Computed values

formula & space group & case & functional & result \\
\hline
NaScGe2O6 (001) surface & C2/c & 5.3 Å thick film & HSE06 & mean NN distance 1.794 Å; distance between the top and bottom atomic planes of the slab 5.196 Å; minimum interatomic distance 1.669 Å \\
Ga4BNP4 & Cm & (010) surface, 3.6 Å film & HSE06 & mean NN distance 1.969 Å; distance between the top and bottom atomic planes of the slab 3.274 Å; minimum interatomic distance 1.423 Å \\
PtNi5 & P4/mmm & (110) surface, 10.9 Å film & r2SCAN & mean NN distance 2.415 Å; distance between the top and bottom atomic planes of the slab 9.529 Å; minimum interatomic distance 2.355 Å \\
ZrPd2Al5 (100) surface & I4/mmm & 10.2 Å thick film & r2SCAN & mean NN distance 2.591 Å; distance between the top and bottom atomic planes of the slab 8.307 Å; minimum interatomic distance 2.476 Å \\
Ti3Fe4Ga & P4/mmm & (110) surface, 8.2 Å film & PBEsol & mean NN distance 2.435 Å; distance between the top and bottom atomic planes of the slab 6.840 Å; minimum interatomic distance 2.402 Å \\
Sr2Ag2Ge (010) surface & C2/c & 8.9 Å thick film & r2SCAN & mean NN distance 2.895 Å; distance between the top and bottom atomic planes of the slab 7.878 Å; minimum interatomic distance 2.619 Å \\
Sc3Se2S2 & C2/m & (110) surface, 7.0 Å film & r2SCAN & mean NN distance 2.523 Å; distance between the top and bottom atomic planes of the slab 6.172 Å; minimum interatomic distance 2.475 Å \\
Al5S8 (001) surface & F-43m & 14.7 Å thick film & r2SCAN & mean NN distance 2.309 Å; distance between the top and bottom atomic planes of the slab 12.78 Å; minimum interatomic distance 2.227 Å \\
MgPdGa (100) surface & Pnma & 8.7 Å thick film & r2SCAN & mean NN distance 2.616 Å; distance between the top and bottom atomic planes of the slab 7.821 Å; minimum interatomic distance 2.489 Å \\
GaAl4Sb5 & I-4m2 & (100) surface, 4.4 Å film & HSE06 & mean NN distance 2.612 Å; distance between the top and bottom atomic planes of the slab 3.129 Å; minimum interatomic distance 2.606 Å \\
CoTiO3 & R-3 & (0001) surface, 4.6 Å film & PBEsol & mean NN distance 1.845 Å; distance between the top and bottom atomic planes of the slab 2.414 Å; minimum interatomic distance 1.819 Å \\
Au3Ag2In2 (100) surface & C2/m & 17.7 Å thick film & PBEsol & mean NN distance 2.818 Å; distance between the top and bottom atomic planes of the slab 16.56 Å; minimum interatomic distance 2.772 Å \\
PtSbSe (001) surface & P2_13 & 9.5 Å thick film & PBEsol & mean NN distance 2.566 Å; distance between the top and bottom atomic planes of the slab 7.978 Å; minimum interatomic distance 2.510 Å \\
Ba2PbF6 & Immm & (100) surface, 6.4 Å film & HSE06 & mean NN distance 2.541 Å; distance between the top and bottom atomic planes of the slab 4.133 Å; minimum interatomic distance 2.409 Å \\
MgY2CoO6 (11-20) surface & R-3 & 8.1 Å thick film & r2SCAN & mean NN distance 1.939 Å; distance between the top and bottom atomic planes of the slab 7.451 Å; minimum interatomic distance 1.739 Å \\
Ti3Ge (001) surface & Cmcm & 9.1 Å thick film & r2SCAN & mean NN distance 2.713 Å; distance between the top and bottom atomic planes of the slab 7.076 Å; minimum interatomic distance 2.705 Å \\
La2CuSn6 (010) surface & Amm2 & 6.7 Å thick film & r2SCAN & mean NN distance 2.846 Å; distance between the top and bottom atomic planes of the slab 4.894 Å; minimum interatomic distance 2.529 Å \\
BaZrN2 & P4/nmm & (100) surface, 10.3 Å film & HSE06 & mean NN distance 2.192 Å; distance between the top and bottom atomic planes of the slab 8.272 Å; minimum interatomic distance 1.940 Å \\
CoPtNi2 (110) surface & P4mm & 3.7 Å thick film & PBEsol & mean NN distance 2.355 Å; distance between the top and bottom atomic planes of the slab 1.925 Å; minimum interatomic distance 2.299 Å \\
ZrTiO4 & I41md & (110) surface, 4.7 Å film & HSE06 & mean NN distance 1.853 Å; distance between the top and bottom atomic planes of the slab 4.213 Å; minimum interatomic distance 1.805 Å \\
Cu2SiSSe2 (100) surface & Cmc2_1 & 17.0 Å thick film & HSE06 & mean NN distance 2.244 Å; distance between the top and bottom atomic planes of the slab 15.40 Å; minimum interatomic distance 2.197 Å \\
ordered Hf0.8Zr0.2Se1.6Te0.4 & Cm & 2D slab, 2 layers thick & r²SCAN+D3(BJ) & mean NN distance 2.692 Å; z_max − z_min of the atomic positions 10.08 Å; avg. interlayer spacing 6.378 Å \\
ordered Ba0.5Sr0.5O (11-20) surface & P-6m2 & 9.1 Å thick film & r2SCAN & mean NN distance 2.489 Å; distance between the top and bottom atomic planes of the slab 7.626 Å; minimum interatomic distance 2.394 Å \\
PbMnBr4 & P2/m & 2D slab, 1L & HSE06+D3 & mean NN distance 2.772 Å; z_max − z_min of the atomic positions 3.237 Å; lattice constant a 4.095 Å; length of lattice vector b 7.356 Å \\